Calculated properties

Q: What does r2SCAN meta-GGA give for ScZrMn4 (P-3m1, #164)?
A: The max. atomic moment is 3.59 μB, the saturation magnetisation μ_0M_s is 0.00 T, the spin polarization ratio at the Fermi energy (absolute value) is 0.0 % and the energy of the lowest non-ferromagnetic order relative to the ferromagnetic state is -198 meV per magnetic atom.

Q: What does HSE06 hybrid DFT give for La2Te3 (lanthanum(III) telluride) (R-3c, #167)?
A: The calculated electronic band gap is 1.5 eV.
As measured, La2Te3 (I-43d) has a band gap of 1.4 eV.

Q: What does r2SCAN meta-GGA give for Cs2CuS2 (I4/mmm, #139)?
A: The density is 3.30 g/cm3, the signed distance to the hull of all other phases (positive above) is 142 meV/atom, the cohesive energy is 3.09 eV/atom and the N(E_F) is 0.80 per eV per atom.

Task: estimate the DFT (PBE) result for Th3Si5 (P-62m, #189).
Answer: E_form -0.6 eV/atom
As measured, Th3Si5 (hexagonal, P6/mmm) has a formation enthalpy of -486.2 kJ/mol (298 K).

Q: What does r2SCAN meta-GGA give for MgAg3Al2 (P-3m1, #164) (NM calculation)?
A: The bulk modulus B_0 is 94 GPa.

Task: estimate the r2SCAN+rVV10 result for Pb3Be3(TeO6)(PO4)2 (P321).
Answer: total magnetic moment per atom 0.0 Bohr magnetons per atom

Task: estimate the optB86b-vdW result for BiHg3O4I (R3).
Answer: density 7.01 g/cm3 and signed distance to the hull of all other phases (positive above) 196 meV/atom

Q: What does PBEsol+DMFT at 600 K with a fixed double counting give for CuFeCr4S8 (F-43m, #216) (double counting: fixed, kelvin: 600)?
A: The magnetic-ion PDOS normalized to the total DOS at the poorer DMFT gap edge (0 when the gap is absent or determined by a wide band) is 0.0 %.

Task: estimate the r2SCAN meta-GGA result for AlB2 (P6/mmm).
Answer: calculated electronic band gap 0.0 eV

Task: estimate the r2SCAN+U result for Ba2CoSbO6 (C2/c).
Answer: E_form -2.3 eV/atom

Task: estimate the evGW0 result for Tl3SbTeSe2 (Cm, #8).
Answer: calculated electronic band gap 1.5 eV

Task: estimate the r2SCAN+U result for Mn4Al5Cr3O16 (Pm, #6).
Answer: E_form -2.7 eV/atom